* PtBa2Si3 (Fmmm): r2SCAN dNN(Pt–Si) 2.41 Å, dNN(Ba–Si) 3.47 Å
* Y2TbK3S6 (C2/m): r2SCAN+rVV10 dNN(Y–S) 2.76 Å, dNN(Tb–S) 2.77 Å, dNN(K–S) 3.16 Å